First-principles data

r2SCAN with HSE06's shift predicts that amorphous Si (ρ = 2.075 g/cm³) (remark: a learned potential made the glass; this method failed a lab check: refractive index) has a n(633 nm) of 4.254.

r2SCAN with HSE06's shift gives amorphous Si0.41B0.24Al0.18La0.17O1.3N0.27 (remark: a learned potential made the glass) a n(633 nm) of 1.704.